Task: estimate the r2SCAN+rVV10 result for r-boron monosulfide (temperature: 300).
Answer: isotope-pure κph at T = 300 K, averaged over directions (BTE, r2SCAN) 173.47 W m-1 K-1, Γ_4ph/Γ_total of heat-carrying phonons at 300 K (r2SCAN, BTE) 2.2 % and mean free path above which phonons carry half of the heat at 300 K (Boltzmann transport, r²SCAN) 264.6 nm

Task: estimate the DFT (r2SCAN) result for TaBO4 (I41/amd) (temperature: 300).
Answer: isotope-pure κph at T = 300 K, averaged over directions (BTE, r2SCAN) 46.22 W m-1 K-1, Γ_4ph/Γ_total of heat-carrying phonons at 300 K (r2SCAN, BTE) 2.3 %, mean free path above which phonons carry half of the heat at 300 K (Boltzmann transport, r²SCAN) 188.6 nm, a-axis lattice thermal conductivity at 300 K (r2SCAN, phonon BTE) 43.12 W m-1 K-1, κ_lat,b (300 K, BTE, r2SCAN) 43.12 W m-1 K-1 and lattice thermal conductivity along [001] at 300 K obtained by solving the BTE with r2SCAN force constants 51.94 W m-1 K-1